BaLa2WO7 [P2_1/c] was studied in r²SCAN, where its G equals 53.5 GPa, its tensile modulus equals 137 GPa, its Poisson's ratio (μ) equals 0.28, its density equals 7.30 g/cc, its bulk modulus of elasticity equals 102 GPa and its universal elastic anisotropy index equals 0.31.
Within r²SCAN, Ca2PdAg [P2_1/m] is found to have a G of 19.8 GPa, a tensile modulus of 52.0 GPa, a Poisson's ratio (μ) of 0.31, a density of 4.91 g/cc, a bulk modulus of elasticity of 45.1 GPa and a universal elastic anisotropy index of 0.60.
Zn2Ge2As3P [C2] was studied in r²SCAN, where its G equals 46.6 GPa, its tensile modulus equals 115 GPa, its Poisson's ratio (μ) equals 0.24, its density equals 5.06 g/cc, its bulk modulus of elasticity equals 73.2 GPa and its universal elastic anisotropy index equals 0.49.
Within r²SCAN, NdPdSn [Pnma] is found to have a G of 37.6 GPa, a tensile modulus of 99.1 GPa, a Poisson's ratio (μ) of 0.32, a density of 8.70 g/cc, a bulk modulus of elasticity of 89.9 GPa and a universal elastic anisotropy index of 0.22.
Within r²SCAN, Y6Mg23Sb [Fm-3m] is found to have a G of 21.0 GPa, a tensile modulus of 54.5 GPa, a Poisson's ratio (μ) of 0.30, a density of 2.73 g/cc, a bulk modulus of elasticity of 44.6 GPa and a universal elastic anisotropy index of 2.4.
Within r²SCAN, BiGaV2O8 [P-3m1] is found to have a G of 34.2 GPa, a tensile modulus of 93.2 GPa, a Poisson's ratio (μ) of 0.36, a density of 5.10 g/cc, a bulk modulus of elasticity of 114 GPa and a universal elastic anisotropy index of 0.72.
Within r²SCAN, V3W2Mo3 [Immm] is found to have a G of 96.7 GPa, a tensile modulus of 258 GPa, a Poisson's ratio (μ) of 0.33, a density of 11.4 g/cc, a bulk modulus of elasticity of 257 GPa and a universal elastic anisotropy index of 0.47.
Within r²SCAN, Ba3Ir4Ge16 [I4/mmm] is found to have a G of 30.1 GPa, a tensile modulus of 81.5 GPa, a Poisson's ratio (μ) of 0.35, a density of 8.09 g/cc, a bulk modulus of elasticity of 92.3 GPa and a universal elastic anisotropy index of 0.35.
NbVW2 [F-43m] was studied in r²SCAN, where its G equals 68.7 GPa, its tensile modulus equals 189 GPa, its Poisson's ratio (μ) equals 0.37, its density equals 13.5 g/cc, its bulk modulus of elasticity equals 248 GPa and its universal elastic anisotropy index equals 0.61.
Hf4ZnP [I422] was studied in r²SCAN, where its G equals 82.3 GPa, its tensile modulus equals 206 GPa, its Poisson's ratio (μ) equals 0.25, its density equals 12.1 g/cc, its bulk modulus of elasticity equals 138 GPa and its universal elastic anisotropy index equals 0.20.
P2Se3 [P21/c] was studied in r2SCAN+rVV10, where its G equals 12.4 GPa, its tensile modulus equals 30.7 GPa, its Poisson's ratio (μ) equals 0.24, its density equals 3.93 g/cc, its bulk modulus of elasticity equals 14.2 GPa and its universal elastic anisotropy index equals 5.3.
Within r²SCAN, Cu3ZrSe4 [P-43m] is found to have a G of 16.2 GPa, a tensile modulus of 41.8 GPa, a Poisson's ratio (μ) of 0.29, a density of 5.35 g/cc, a bulk modulus of elasticity of 32.7 GPa and a universal elastic anisotropy index of 0.74.
Within r²SCAN, Sc2Pd4GaSi [Amm2] is found to have a G of 54.7 GPa, a tensile modulus of 146 GPa, a Poisson's ratio (μ) of 0.33, a density of 7.88 g/cc, a bulk modulus of elasticity of 142 GPa and a universal elastic anisotropy index of 1.7.
NbWS4 [Pm] was studied in r2SCAN+rVV10, where its G equals 37.8 GPa, its tensile modulus equals 93.0 GPa, its Poisson's ratio (μ) equals 0.23, its density equals 6.00 g/cc, its bulk modulus of elasticity equals 42.1 GPa and its universal elastic anisotropy index equals 5.5.
Within r²SCAN, La3Rh2PdIn3 [P-62m] is found to have a G of 29.1 GPa, a tensile modulus of 78.6 GPa, a Poisson's ratio (μ) of 0.35, a density of 8.43 g/cc, a bulk modulus of elasticity of 87.6 GPa and a universal elastic anisotropy index of 0.39.
Within r²SCAN, LaZrTiIr2 [I-4m2] is found to have a G of 30.7 GPa, a tensile modulus of 85.7 GPa, a Poisson's ratio (μ) of 0.40, a density of 10.2 g/cc, a bulk modulus of elasticity of 136 GPa and a universal elastic anisotropy index of 0.43.